Calculations on the reaction C4H4N* + H* → pyrrole at a full inhibitor layer of pyrrole (bound by pyrrole + OH* → C4H4N* + H2O; 3.3 per nm²) on amorphous HfO$_{2}$ with 6.7×10¹⁴ OH/cm² (cell footprint 1.19 nm²) with transition-state theory on r2SCAN+rVV10 (remark: this method missed its lab check on layers' densities and losses; one patch of a glass that a learned potential made; the loss may only thin the layer) yield a log10 of the net rate per site in s⁻¹ at 150 °C, ignoring competing reactions of 5.3, a log10 of the net rate per site in s⁻¹ at 250 °C, ignoring competing reactions of 7.4, a log10 of the net rate per site in s⁻¹ at 350 °C, ignoring competing reactions of 8.7 and a log10 of the net rate per site in s⁻¹ at 450 °C, ignoring competing reactions of 9.4.

With transition-state theory on HSE06-D3(BJ)//r2SCAN+rVV10, we obtain for the reaction O-[C3H9Si]* + Mo(MeCp)(CO)2(NO) → O-Mo(CO)2(NO)* + [C3H9Si]MeCp (Mo(MeCp)(CO)2(NO) = dicarbonyl(methylcyclopentadienyl)(nitrosyl)molybdenum) at a full inhibitor layer of (dimethylamino)trimethylsilane (bound by SiMe3(NMe2) + H* → SiC3H9* + C2H7N; 2.7 per nm²), less one molecule per cell, on amorphous Al$_{2}$O$_{3}$ with 7.2×10¹⁴ OH/cm² (at a gas pressure of 10 Pa, in a 1.11 nm² simulation cell) (remark: not checked against measurements; one patch of a glass that a learned potential made; the slab has a lower form; with estimated vibrations) a log10 of the net rate per site in s⁻¹ at 150 °C, ignoring competing reactions of -31.5, a log10 of the net rate per site in s⁻¹ at 250 °C, ignoring competing reactions of -26.0 and a log10 of the net rate per site in s⁻¹ at 350 °C, ignoring competing reactions of -22.2.

With transition-state theory on r2SCAN+rVV10, we obtain for the reaction Hf(NEtMe)4 → C12H31HfN4* + H* (by C-H scission; Hf(NEtMe)4 = tetrakis(ethylmethylamido)hafnium) at a full inhibitor layer of acetic acid (bound by AcOH → C2H3O2* + ½ H2; 7.6 per nm²), less one molecule per cell, on bare Ru(0001) slab (at a gas pressure of 10 Pa, in a 1.57 nm² simulation cell) (remark: not checked against measurements; assumes that the H is carried off; with estimated vibrations) a log10 of the net rate per site in s⁻¹ at 150 °C, ignoring competing reactions of -9.1, a log10 of the net rate per site in s⁻¹ at 250 °C, ignoring competing reactions of -8.7 and a log10 of the net rate per site in s⁻¹ at 350 °C, ignoring competing reactions of -8.4.

Calculations on the reaction MoOCl3* + H2 → MoHCl3(OH)* on product surface of O-H* + MoOCl$_{4}$ → O-MoOCl$_{3}$* + HCl on methylated amorphous SiO$_{2}$ (a model for SiOCH with 2.8 Si-CH$_{3}$ and 1.4 OH per square nanometer) (at a gas pressure of 10 Pa, in a 1.45 nm² simulation cell) with transition-state theory on r2SCAN+rVV10 (remark: not checked against measurements; one patch of a glass that a learned potential made; the product can fall back, so it assumes a further step that takes 1 s; the reference surface relaxed to a lower form; the slab may have a lower form; with estimated vibrations) yield a log10 of the net rate per site in s⁻¹ at 150 °C, ignoring competing reactions of -21.4, a log10 of the net rate per site in s⁻¹ at 250 °C, ignoring competing reactions of -19.1, a log10 of the net rate per site in s⁻¹ at 350 °C, ignoring competing reactions of -17.9 and a log10 of the net rate per site in s⁻¹ at 450 °C, ignoring competing reactions of -17.0.

With transition-state theory on optB88-vdW//r2SCAN+rVV10, we obtain for the reaction Hf(OiPr)4 → C12H27HfO4* + H* (by C-H scission; Hf(OiPr)4 = tetraisopropoxohafnium) at a full inhibitor layer of bis(dimethylamino)dimethylsilane (bound by SiMe2(NMe2)2 → SiC4H12N* + C2H6N*; 1.3 per nm²) on bare W(110) (1.48 nm² cell, gas at 10 Pa) (remark: not checked against measurements; an unconfirmed saddle; assumes that the H is carried off; the inhibitors move aside, over an unknown barrier; with estimated vibrations) a log10 of the net rate per site in s⁻¹ at 150 °C, ignoring competing reactions of -8.8, a log10 of the net rate per site in s⁻¹ at 250 °C, ignoring competing reactions of -8.4 and a log10 of the net rate per site in s⁻¹ at 350 °C, ignoring competing reactions of -8.0.

Calculations on the reaction N-H* + MoCl5 → N-MoCl4* + HCl at a full inhibitor layer of CF3COOH (bound by CF3COOH + NH2* → C2O2F3* + NH3; 3.4 per nm²), less one molecule per cell, on amorphous Si3N4 with 4.3 NH2 and 4.3 NH per nm² (1.16 nm² cell, gas at 10 Pa) with transition-state theory on r2SCAN+rVV10 (remark: not checked against measurements; its edge-sharing tetrahedra may be unusually reactive; one patch of a glass that a learned potential made; the slab has a lower form; with estimated vibrations) yield a log10 of the net rate per site in s⁻¹ at 250 °C, ignoring competing reactions of -2.6, a log10 of the net rate per site in s⁻¹ at 400 °C, ignoring competing reactions of -2.2 and a log10 of the net rate per site in s⁻¹ at 550 °C, ignoring competing reactions of -2.0.

Calculations on the reaction RuCpEt(CO)2 → Ru(C5H5)Et(CO)* + CO* (RuCpEt(CO)2 = dicarbonyl(cyclopentadienyl)(ethyl)ruthenium) on bare Mo(110) slab (at a gas pressure of 10 Pa, in a 1.12 nm² simulation cell) with transition-state theory on r2SCAN+rVV10 (remark: this method missed its lab check on sticking probabilities) yield a log10 of the net rate per site in s⁻¹ at 150 °C, ignoring competing reactions of 4.2, a log10 of the net rate per site in s⁻¹ at 250 °C, ignoring competing reactions of 4.1, a log10 of the net rate per site in s⁻¹ at 350 °C, ignoring competing reactions of 3.9 and a log10 of the net rate per site in s⁻¹ at 450 °C, ignoring competing reactions of 3.6.

With transition-state theory on r2SCAN+rVV10, we obtain for the reaction HfCp2Cl2 → Hf(C5H5)2Cl* + Cl* (HfCp2Cl2 = dichlorobis(cyclopentadienyl)hafnium) at a full inhibitor layer of acetic acid (bound by AcOH → C2H3O2* + ½ H2; 6.7 per nm²), less one molecule per cell, on bare Cu(111) slab (at a gas pressure of 10 Pa, in a 1.48 nm² simulation cell) (remark: not checked against measurements; a product has no bond to the surface, and might desorb; the inhibitors move aside, over an unknown barrier; the product can fall back, so it assumes a further step that takes 1 s; with estimated vibrations) a log10 of the net rate per site in s⁻¹ at 150 °C, ignoring competing reactions of -20.0, a log10 of the net rate per site in s⁻¹ at 250 °C, ignoring competing reactions of -18.8 and a log10 of the net rate per site in s⁻¹ at 350 °C, ignoring competing reactions of -17.9.

Calculations on the reaction O-H* + Ru(tmm)(CO)3 → O-Ru(CO)3(tmm·H)* (Ru(tmm)(CO)3 = tricarbonyl(trimethylenemethane)ruthenium) at a full inhibitor layer of aniline (bound by aniline + OH* → C6H6N* + H2O; 2.7 per nm²), less one molecule per cell, on amorphous TiO$_{2}$ with 4.1×10¹⁴ OH/cm² (at a gas pressure of 10 Pa, in a 1.46 nm² simulation cell) with transition-state theory on optB88-vdW//r2SCAN+rVV10 (remark: not checked against measurements; an unconfirmed saddle; one patch of a glass that a learned potential made; the product can fall back, so it assumes a further step that takes 1 s; with estimated vibrations) yield a log10 of the net rate per site in s⁻¹ at 150 °C, ignoring competing reactions of -2.4, a log10 of the net rate per site in s⁻¹ at 250 °C, ignoring competing reactions of -4.0 and a log10 of the net rate per site in s⁻¹ at 350 °C, ignoring competing reactions of -5.5.

With transition-state theory on optB88-vdW//r2SCAN+rVV10, we obtain for the reaction Mo(NtBu)2(NMe2)2 → Mo(NtBu)2(NMe2)* + NMe2* (Mo(NtBu)2(NMe2)2 = bis(tert-butylimido)bis(dimethylamido)molybdenum) at a full inhibitor layer of acetic acid (bound by AcOH → C2H3O2* + ½ H2; 5.6 per nm²) on pristine TiN(100) (at a gas pressure of 10 Pa, in a 1.78 nm² simulation cell) (remark: not checked against measurements; a higher saddle may lie on the way; a surface atom is drawn up, over an unknown barrier; from a constrained structure, not a true saddle; its electronic state is in doubt; the inhibitors move aside, over an unknown barrier; the product can fall back, so it assumes a further step that takes 1 s; with estimated vibrations) a log10 of the net rate per site in s⁻¹ at 150 °C, ignoring competing reactions of -49.1, a log10 of the net rate per site in s⁻¹ at 250 °C, ignoring competing reactions of -43.4 and a log10 of the net rate per site in s⁻¹ at 350 °C, ignoring competing reactions of -39.4.

Calculations on the reaction [C4H9O3P]H* + Ru(EtCp)2 → [C4H9O3P]Ru(EtCp)* + EtCpH (Ru(EtCp)2 = bis(ethylcyclopentadienyl)ruthenium) at a full inhibitor layer of butylphosphonic acid (bound by BuPO3H2 + OH* → PC4H10O3* + H2O; 1.4 per nm²), less one molecule per cell, on OH-terminated a-WO$_{3}$ (4.1 OH/nm²) as a model for tungsten native oxide (at a gas pressure of 10 Pa, in a 1.46 nm² simulation cell) with transition-state theory on rev-vdW-DF2//r2SCAN+rVV10 (remark: not checked against measurements; one patch of a glass that a learned potential made; the product can fall back, so it assumes a further step that takes 1 s; with estimated vibrations) yield a log10 of the net rate per site in s⁻¹ at 150 °C, ignoring competing reactions of -16.2, a log10 of the net rate per site in s⁻¹ at 250 °C, ignoring competing reactions of -14.1 and a log10 of the net rate per site in s⁻¹ at 350 °C, ignoring competing reactions of -11.2.